Computed values

1. W in Im-3m, ordered Y-for-W substitution (1 per 16 W sites), uncharged W15Y ordered cell, symmetry Pm-3m, pulled along [100] under uniaxial stress: r2SCAN interatomic distance for the most elongated W–W neighbor pair under 12.5% tensile strain 3.752 Å, interatomic distance for the most elongated W–W neighbor pair under 15% tensile strain 3.881 Å, interatomic distance for the most elongated W–W neighbor pair under 17.5% tensile strain 4.014 Å